Compound, Case, Theory, Remark, Result
2H-MoSe2 (P63/mmc) with Br on 1% of the Se sites (3.2×10²⁰ cm⁻³), "bulk layered crystal, periodic array of neutral dopants, at the undoped r2SCAN+rVV10 lattice, no spin-orbit coupling", TASK on r2SCAN+rVV10 geometries, not checked against measurements; its carriers are neither clearly free nor bound, "separation above the conduction band edge of the valley at 0.25 of the way from K to H, undoped host 0.032 eV; depth of the valence valley at K below the valence band edge in the undoped host 0.330 eV; change on doping of the energy by which the K valence valley sits below EV -0.007 eV"
Re-doped 2H-WSe2 (P63/mmc) with 3.12% of W sites substituted (5.0×10²⁰ cm⁻³), "layered bulk, q = 0 dopants in a periodic supercell, cell fixed at the host r2SCAN+rVV10 lattice, dopant site mm2, spin-orbit coupling not included", LAK on r2SCAN+rVV10 geometries, "not checked against measurements; another form is close in energy, and other methods may prefer it", "separation above the conduction band edge of the valley at 0.25 of the way from K to H, undoped host 0.263 eV; change in the conduction valley energy at 0.25 of the K→H path relative to the band edge due to doping -0.013 eV; depth of the valence valley at K below the valence band edge in the undoped host 0.223 eV; change on doping of the energy by which the K valence valley sits below EV -0.013 eV"